| Formula | Space group | Theory | Result |
|---|---|---|---|
| PbBeS$_2$ | P-6m2, hexagonal | rev-vdW-DF2 | calculated energy band gap 0.75 eV |
| Ca$_2$TiCoO$_6$ | P4/mmm, tetragonal | GGA-PBEsol | formation enthalpy -2.51 eV atom⁻¹ |